r2SCAN+rVV10 run on amorphous Ti16.2Al9.8Nb7.7O66.3 (remark: a learned potential made the glass) finished: density ρ = 4.058 g/cm³, Young's modulus = 123.498 GPa, average cation coordination = 5.473, average bond length d_avg = 1.926 angstrom, formation energy per atom (E_form) = -3.148 eV atom⁻¹
a learned potential run on amorphous Si71Sc16Mg13 oxide finished: density ρ = 2.481 g/cm³, atomic density = 70.734 atoms/nm³, mean coordination of the cations = 4.307
r2SCAN+rVV10 run on amorphous SbTe4 (remark: a learned potential made the glass) finished: density ρ = 5.85 g/cm³
r2SCAN+rVV10 run on amorphous Ge31Sb23Se25Te21 (remark: a learned potential made the glass) finished: density ρ = 5.39 g/cm³
r2SCAN+rVV10 run on amorphous Ti11.7Pb9.9Nb7.1Si6.7O64.5 (remark: a learned potential made the glass; the cells have voids) finished: density ρ = 5.02 g/cm³
r2SCAN+rVV10 run on amorphous Zr15.4Hf12.9Mg7.5O64.2 (remark: a learned potential made the glass) finished: density ρ = 6.732 g/cm³, Young's modulus = 139.237 GPa, average cation coordination = 6.139, average bond length d_avg = 2.104 angstrom, formation energy per atom (E_form) = -3.574 eV atom⁻¹
r2SCAN+rVV10 run on amorphous Ta67Bi21Al6W6 oxide (remark: a learned potential made the glass) finished: density ρ = 7.614 g/cm³, Young's modulus = 76.024 GPa, average cation coordination = 5.718, average bond length d_avg = 2.038 angstrom, formation energy per atom (E_form) = -2.709 eV atom⁻¹
a learned potential run on amorphous Sr21.7Si15.5La4.4Y2.7O40.1N15.6 finished: density ρ = 4.253 g/cm³, atomic density = 63.203 atoms/nm³, mean coordination of the cations = 5.627
r²SCAN run on molybdenum-aluminum-silicon glass (49 at.% Mo, 22 at.% Al and 29 at.% Si) (remark: a learned potential made the glass) finished: density ρ = 6.82 g/cm³
r2SCAN+rVV10 run on amorphous germanium-antimony-selenium (9 at.% Ge, 39 at.% Sb and 52 at.% Se) (remark: a learned potential made the glass) finished: density ρ = 5.183 g/cm³, Young's modulus = 20.879 GPa, average number of nearest neighbors per atom = 2.677, average bond length d_avg = 2.629 angstrom, formation energy per atom (E_form) = -0.143 eV atom⁻¹
r2SCAN+rVV10 run on amorphous Al65Si35 oxide (remark: a learned potential made the glass) finished: density ρ = 2.87 g/cm³
a learned potential run on amorphous Si18.1Ta14.8O55N12.1 finished: density ρ = 4.654 g/cm³, atomic density = 66.179 atoms/nm³, mean coordination of the cations = 4.497